| crystal | symmetry | system | method | remark | result |
|---|---|---|---|---|---|
| RuIrCu₃Al₅ | Cm, monoclinic | - | HSE06 | - | atomic volume 14.2 Å³ per atom |
| 1T-ZrTe₂ | P-3m1, trigonal | +2% [11-20] uniaxial strain | v2-sregTM | - | theoretical energy band gap 0.00 eV |
| ZrMnCoSn | F-43m | - | PBEsol | - | elastic stiffness constant C44 93.26 GPa; polycrystalline Poisson's ratio ν (Hill average) 0.278; v_L (polycrystal) 5.827 km/s; polycrystalline shear wave velocity 3.230 km/s; Debye temperature from elastic constants 436.1 K |
| UH2O4 | Cmce | +3% biaxial strain in the (100) plane, other dimensions held | PBEsol | without LO-TO splitting | highest phonon wavenumber at q = 0 (without LO–TO splitting) 3352 cm-1 |